Simulation summary

Al₂O₃ on SiO₂ (both amorphous), Al atom (bonded to 4 O at 1.68 to 1.82 Å; 2.3 Å from the defect's centre; 1.1 Å into the amorphous Al2O3 from the interface) at an O vacancy with added H (charge +3; 0.6 Å into the amorphous Al2O3 from the interface) in a stack by PBEsol ΔSCF on HSE06 geometries (remark: atoms' shifts narrowly missed their lab check; one small model of the interface; includes a wider rearrangement of the stack; atoms move off their sites; the passivant doesn't stay bonded at the defect; the frozen core made Al's shifts 12% off in test molecules) => change in the same atom's Al 2p binding energy on introducing the defect 1.97 eV, Al 2p chemical shift due to initial-state effects, relative to the same atom in the defect-free system 1.94 eV, final-state relaxation contribution to the Al 2p BE shift vs. the same atom with no defect 0.03 eV
HfZrO₄ (Pc), Y–W complex (Y_Zr–W_Hf), polar orthorhombic phase, Hf and Zr in alternate (001) planes, charge -1, spin 1, about C1 symmetry, nucleus: Y with 8 O at 2.18 to 3.06 Å, part of the defect, 3.74 Å from the atom with the most spin by HSE (remark: hardly checked against measurements for such a metal; the isotropic part lacks core polarization) => smallest-magnitude principal value of the ⁸⁹Y hyperfine tensor -0.02 MHz, intermediate-magnitude principal component of A(⁸⁹Y) -0.18 MHz, yttrium-89 principal hyperfine coupling of greatest magnitude -0.41 MHz